Computed values

La₅Bi₃O₈Se₄ (Amm2) by DFT-HSE06 → theoretical smallest direct band-gap energy E_g,dir 3.06 eV, mass density 7.45 g cm⁻³
CdBe2Te3 (Cmc21) by DFT-HSE06 → theoretical smallest direct band-gap energy E_g,dir 2.84 eV
4H-InSb (P6₃mc) by DFT-HSE06 → theoretical smallest direct band-gap energy E_g,dir 0.30 eV, mass density 5.60 g cm⁻³, signed distance to the hull of all other phases (positive above) -220 meV atom⁻¹ [experimental value: InSb (cubic -43m, F-43m): density = 5770 kg/m³; InSb (sphalerite, F-43m): band gap = 0.17 eV (300 K, direct)]
Sr₂BC₃O₅N₃ (R3) by DFT-HSE06 → theoretical smallest direct band-gap energy E_g,dir 5.79 eV, theoretical E_g (with SOC) 5.79 eV, mass density 3.29 g cm⁻³, signed distance to the hull of all other phases (positive above) 13 meV atom⁻¹
scandium selenide (ScSe₂) (C2/m) by r2SCAN0 → theoretical smallest direct band-gap energy E_g,dir 2.61 eV, mass density 4.61 g cm⁻³, signed distance to the hull of all other phases (positive above) 54 meV atom⁻¹
gadolinium gallium oxide (Gd₄Ga₂O₉) (P2₁/c) by DFT-HSE06 → theoretical smallest direct band-gap energy E_g,dir 5.23 eV, theoretical E_g (with SOC) 5.21 eV
NbMoO4 (P-421m) by r2SCAN+U → theoretical smallest direct band-gap energy E_g,dir 1.67 eV, theoretical E_g (with SOC) 1.60 eV
HfSnO4 (Pc) by DFT-r2SCAN → theoretical smallest direct band-gap energy E_g,dir 3.75 eV
Ba₂InSb₃Te (Cm) by DFT-HSE06 → theoretical smallest direct band-gap energy E_g,dir 0.48 eV
calcium cadmium telluride (Ca₂CdTe₃) (P3̄m1) by DFT-HSE06 → theoretical smallest direct band-gap energy E_g,dir 2.38 eV
beryllium telluride (BeTe) (F4̄3m) by DFT-HSE06 → theoretical smallest direct band-gap energy E_g,dir 4.47 eV, mass density 5.07 g cm⁻³, signed distance to the hull of all other phases (positive above) -500 meV atom⁻¹ [experimental value: smallest direct gap = 4.2 eV, density = 5.09 g/cm³ (zincblende, calculated (X-ray) density)]
Ca₃Sc₂Ta₂Mo₃O₂₀ (C2/c) by DFT-HSE06 → theoretical smallest direct band-gap energy E_g,dir 4.74 eV, mass density 5.33 g cm⁻³, signed distance to the hull of all other phases (positive above) 43 meV atom⁻¹
CrSiS₃ (P3̄1m) by DFT-HSE06 → theoretical smallest direct band-gap energy E_g,dir 2.36 eV
Ti₂PoO₆ (Pnma) by DFT-HSE06 → theoretical smallest direct band-gap energy E_g,dir 4.00 eV, theoretical E_g (with SOC) 3.50 eV, mass density 6.41 g cm⁻³, signed distance to the hull of all other phases (positive above) 16 meV atom⁻¹
Ca₅Sb₂Te₂ (Cmce) by DFT-HSE06 → theoretical smallest direct band-gap energy E_g,dir 1.25 eV
wurtz-kesterite Cu₂ZnSiS₄ by DFT-HSE06 → theoretical smallest direct band-gap energy E_g,dir 3.05 eV, mass density 3.94 g cm⁻³, signed distance to the hull of all other phases (positive above) -27 meV atom⁻¹ [experimental value: Cu2ZnSiS4 (orthorhombic wurtz-stannite, Pmn21): density = 3.97 g/cm³ (calculated from X-ray cell); Cu2ZnSiS4 (wurtz-stannite, Pmn21): smallest direct gap = 3.39 eV (single crystal, E perpendicular to c, extrapolated to 0 K, piezoreflectance)]
strontium bismuth telluride (SrBi₂Te₄) (R3̄m) by HSE06+D3 → theoretical smallest direct band-gap energy E_g,dir 1.24 eV, mass density 7.10 g cm⁻³, signed distance to the hull of all other phases (positive above) 56 meV atom⁻¹
magnesium antimonide (MgSb₂) (I4₁22) by DFT-HSE06 → theoretical smallest direct band-gap energy E_g,dir 1.30 eV
V5S8 (C2/m) by DFT-HSE06 → theoretical smallest direct band-gap energy E_g,dir 1.10 eV
BiGeTe₃ (Cmc2₁) by DFT-HSE06 → theoretical smallest direct band-gap energy E_g,dir 0.88 eV
zirconium tin oxide (ZrSn₂O₆) (P4₂/mnm) by DFT-HSE06 → theoretical smallest direct band-gap energy E_g,dir 4.26 eV, theoretical E_g (with SOC) 4.27 eV
CdZnGe₂P₄ (I4̄) by HSE06+D3 → theoretical smallest direct band-gap energy E_g,dir 2.08 eV, theoretical E_g (with SOC) 1.95 eV, mass density 4.53 g cm⁻³, signed distance to the hull of all other phases (positive above) 10 meV atom⁻¹
LiAlSiS₄ (P4̄2c) by DFT-HSE06 → theoretical smallest direct band-gap energy E_g,dir 4.06 eV
strontium beryllium aluminum oxide (Sr₂Be₂Al₂O₇) (R3̄m) by DFT-HSE06 → theoretical smallest direct band-gap energy E_g,dir 5.03 eV